{"compound": "wurtzite GaN", "system": "platinum-on-gallium substitution (Pt_Ga), charge -1, spin 1, about C3v symmetry, nucleus: Ga with 4 N at 1.93 to 1.95 Å, 6.38 Å from the atom with the most spin, mean of 6 alike", "method": "HSE", "remark": "the isotropic part lacks core polarization", "Fermi contact term for ⁶⁹Ga [MHz]": 2.90, "axial hyperfine coupling constant b of ⁶⁹Ga (with A∥ = a + 2b) [MHz]": 0.25}
{"compound": "monoclinic Ga2O3", "system": "indium-on-gallium substitution neighboring a vacancy on the gallium sublattice (In_Ga–V_Ga), charge -2, spin 1/2, on the Ga site with 4 O at a mean 1.84 Å and the Ga site with 6 O at a mean 2.00 Å, about Cs symmetry, nucleus: Ga with 6 O at 1.93 to 2.06 Å, part of the defect, 3.59 Å from the atom with the most spin", "method": "r2SCAN on HSE06 geometries", "remark": "the isotropic part lacks core polarization; in a test radical the isotropic part was over 25% off the all-electron value", "Fermi contact term for ⁶⁹Ga [MHz]": -3.01, "axial hyperfine coupling constant b of ⁶⁹Ga (with A∥ = a + 2b) [MHz]": 0.43}